Simulation summary

Y₂GeO₅ (C2/c) | r2SCAN, without spin-orbit coupling, at 300 K | DOS effective mass of electrons m_de: 0.48 m_0 | hole DOS mass: 7.24 m_0
Ga(SO4)F (C2/c) | r2SCAN+rVV10 | DOS effective mass of electrons m_de: 0.60 m_0 | hole DOS mass: 3.60 m_0 | closest approach in energy of the next band to the lowest conduction band in the vicinity of the CBM: 1.92 eV | lightest principal electron mass: 0.58 m_0 | maximum directional electron effective mass: 0.62 m_0 | abs(E_c↑ − E_c↓): 0.00 eV
B1 BaO | r2SCAN | DOS effective mass of electrons m_de: 1.19 m_0 | hole DOS mass: 3.82 m_0 | closest approach in energy of the next band to the lowest conduction band in the vicinity of the CBM: 4.11 eV | lightest principal electron mass: 0.51 m_0 | maximum directional electron effective mass: 0.51 m_0 | abs(E_c↑ − E_c↓): 0.00 eV [experiment: BaO (phase not stated): electron mass 0.86 m_e (500 to 700 K, polaron, Hall mobility)]
BN (P6₃mc) | r2SCAN+rVV10, without spin-orbit coupling, at 300 K | DOS effective mass of electrons m_de: 1.07 m_0 | hole DOS mass: 1.56 m_0